Simulation summary

When hexagonal B2Re is calculated with DFT (r2SCAN), the density of states within about 0.4 eV of the Fermi energy is 0.209 states/eV per atom.

We ran DFT (r2SCAN) on a (0001) film of N4Si3 (thickness t ≈ 7 Å) and found that its conduction band minimum below the vacuum level is 3.64 eV.

We ran DFT-PBEsol on Ga substituting for Sn in SnSiGe2 in P-4m2 (1 in 8) (remark: doubtful) and found that its substitutional energy is -0.17 eV.

When the (100) surface of TaVO5 in Pmn21 (9.4 Å film) is calculated with PET-MAD-S 1.6 (machine-learned potential), the surface formation energy is 0.67 J m⁻².

We ran DFT-PBEsol on B incorporated on the Si sublattice in tetragonal Ge5SiSn2 in No. 82 (1 of 4 replaced) and found that its unit cell dimension a is 5.807 Å, its c-axis lattice parameter is 11.57 Å, its mean dopant-site bond length (CN = 4) is 2.131 Å and its change in average atomic volume is -2.871 %.

When cubic CoF6Na3 in No. 225 is calculated with DFT-PBEsol, the mean atomic volume is 13.3 Å³ per atom.

We ran PW91 on a sheet of CrBr3 and found that its largest atomic spin magnetic moment is 3.144 μ_B.

When Te incorporated on the As sublattice (site 3 of 3) in monoclinic As5In6P in No. 3 (1 of 10 replaced) is calculated with PET-MAD-S 1.6+D3(BJ) (machine-learned potential), the substitutional energy is -0.17 eV.

We ran DFT (r2SCAN) on the monoclinic Cr5W2 (110) surface in No. 12 (thickness t = 4.0 Å) (remark: doubtful) and found that its surface formation energy is 3.38 J m⁻².

When the trigonal AgGaO2 (11-20) surface in No. 156 (thickness t = 9.6 Å) is calculated with DFT-PBE (remark: doubtful: the cells may differ in a second way, such as a distortion that only some of them made, so their differences needn't come from the stated change), the ionization potential (IP) is 6.00 eV.

We ran PBE+D3(BJ) on a neutral Cd monovacancy (site 2 of 2) in trigonal Cd2MgO6Zn3 in No. 156 (36-atom supercell, elemental reference states) (remark: doubtful: it includes the strain energy of another functional's geometry) and found that its defect formation energy is 4.14 eV.

We ran PET-OMat-S (machine-learned potential) on monoclinic MoReS4 in No. 8 (remark: doubtful: it includes the strain energy of another functional's geometry) and found that its heat of formation is -0.59 eV atom⁻¹.

We ran HSE06@PBE on AlN and found that its calculated widest DOS gap near the Fermi level E_F is 5.376 eV and its calculated highest occupied to lowest unoccupied eigenvalue gap is 5.376 eV. When AlN (P63mc) is measured, the band gap is 6.3 eV (2H wurtzite, direct).

We ran DFT (r2SCAN) on the (100) surface of orthorhombic NiGe in Pnma (8.0 Å film) and found that its work function is 4.77 eV.

We ran DFT-PBEsol on neutral interstitial C in hexagonal Ge3Ti5 in No. 193 (supercell size: 32 atoms) and found that its largest host-atom relaxation distance is 0.111 Å.

When the (101) surface of rutile GeO2 in P42/mnm (7.3 Å film) is calculated with HSE06@PBE, the calculated smallest valence-to-conduction band gap at the same k-point is 3.542 eV. Measurements on bulk GeO2 (rutile, P42/mnm) find an optical gap of 5.35 eV (direct-allowed transition).